First-principles data

At the transition-state theory on optB88-vdW//r2SCAN+rVV10 level, trichloro(cyclopentadienyl)hafnium adsorbed on a full inhibitor layer of butanethiol (bound by BuSH + OH* → C4H9S* + H2O; 3.3 per nm²), less one molecule per cell, on amorphous HfO2 with 6.7 OH per nm² (1.19 nm² cell) (remark: not checked against measurements; one patch of a glass that a learned potential made; with estimated vibrations) shows a Arrhenius activation energy of molecular desorption (250 °C) of 1.58 eV, a log10 of the rate constant of molecular desorption in s⁻¹ (150 °C) of -0.4, a log10 of the rate constant of molecular desorption in s⁻¹ (250 °C) of 3.2 and a log10 of the rate constant of molecular desorption in s⁻¹ (350 °C) of 5.7.

At the transition-state theory on r2SCAN+rVV10 level, the reaction SiH2(NEt2)2 → SiH2(NEt2)* + NEt2* (SiH2(NEt2)2 = bis(diethylamino)silane) at a full inhibitor layer of aniline (bound by aniline → C6H6N* + ½ H2; 2.7 per nm²) on clean (110) surface of tungsten (1.48 nm² periodic slab, gas held at 10 Pa) (remark: not checked against measurements; the inhibitors move aside, over an unknown barrier; with estimated vibrations) shows a log10 of the prefactor of the reaction from the adsorbed state in s⁻¹ (250 °C) of 12.2 and a log10 of the rate constant of the reaction from the adsorbed state in s⁻¹ (250 °C) of -8.0.

At the transition-state theory on r2SCAN+rVV10 level, the reaction Mo(NMe2)3* + H2 → MoH(NMe2)2* + HNMe2 on methylated amorphous SiO2 (a model of SiOCH), with 2.8 Si-CH3 and 1.4 OH per nm², carrying the product of O-H* + Mo(NMe2)4 → O-Mo(NMe2)3* + HNMe2 (1.45 nm² periodic slab, gas held at 10 Pa) (remark: not checked against measurements; a bond of the adsorbed molecule is much longer than in the gas; a structure isn't fully relaxed; one patch of a glass that a learned potential made; the reference surface isn't in its lowest form; the reference surface relaxed to a lower form; the slab may have a lower form) shows a log10 of the net rate per site in s⁻¹, ignoring competing reactions (150 °C) of -9.5, a log10 of the net rate per site in s⁻¹, ignoring competing reactions (250 °C) of -7.3, a log10 of the net rate per site in s⁻¹, ignoring competing reactions (350 °C) of -5.8 and a log10 of the net rate per site in s⁻¹, ignoring competing reactions (450 °C) of -4.8.

According to r2SCAN+rVV10, (ethylcyclopentadienyl)(pyrrolyl)ruthenium adsorbed on a full inhibitor layer of acetylacetone (enol) (bound by Hacac → C5H7O2* + ½ H2; 3.4 per nm²) on clean (100)-oriented TiN surface (A = 1.78 nm² per cell) (remark: not checked against measurements; its electronic state is in doubt) has a molecular adsorption energy (negative if bound) of -0.58 eV.

At the transition-state theory on optB88-vdW//r2SCAN+rVV10 level, tetrakis(dimethylamido)hafnium adsorbed on a full inhibitor layer of phenol (bound by phenol → C6H5O* + ½ H2; 2.5 per nm²), less one molecule per cell, on bare Ru(0001) (1.57 nm² cell) (remark: not checked against measurements; with estimated vibrations) shows a Arrhenius activation energy of molecular desorption (250 °C) of 1.09 eV, a log10 of the rate constant of molecular desorption in s⁻¹ (150 °C) of 6.1, a log10 of the rate constant of molecular desorption in s⁻¹ (250 °C) of 8.6 and a log10 of the rate constant of molecular desorption in s⁻¹ (350 °C) of 10.3.

According to optB88-vdW//r2SCAN+rVV10, the reaction Ru(PhEt)(Et-chd) → C16H21Ru* + H* (by C-H scission; Ru(PhEt)(Et-chd) = (1-ethyl-1,4-cyclohexadiene)(ethylbenzene)ruthenium) on clean (111) surface of copper (A = 1.48 nm² per cell) (remark: not checked against measurements) has a reaction energy (from the separated reactants to the adsorbed products) of -0.26 eV.